Computed values

Task: estimate the HSE06 on r2SCAN+rVV10 geometries result for perovskite CaTiO3 with 2 K for Ca and 2 Ta for Ti in 8 formula units (one quasi-random cell, stress-free) (remark: not checked against measurements; the perovskite cell's tilts and polarity may come from its cation order).
Answer: formation energy relative to 0.75 perovskite CaTiO3 + 0.25 perovskite KTaO3 99.2 meV per formula unit